## monoclinic Cu2SiS3(010) on orthorhombic GeS(001)
r2SCAN+rVV10 results
work per unit area to separate the interface into two free surfaces: 0.433 J m-2
shortest interfacial contact distance: 2.19 Å
interface dipole: 0.245 eV

## rutile RuO2(110) on cubic Yb(110), fit 2
r2SCAN+rVV10 results
work per unit area to separate the interface into two free surfaces: 5.54 J m-2
shortest interfacial contact distance: 2.15 Å

## P42/nmc ZrO2(101) on Fm-3m Li2Se(111)
r2SCAN+rVV10 results
work per unit area to separate the interface into two free surfaces: 0.677 J m-2
shortest interfacial contact distance: 1.86 Å
interface dipole: 0.824 eV

## cubic NaF(100) on monoclinic LaVO4(010), fit 2
r2SCAN+rVV10 results
work per unit area to separate the interface into two free surfaces: 0.399 J m-2
shortest interfacial contact distance: 2.27 Å
interface dipole: -0.992 eV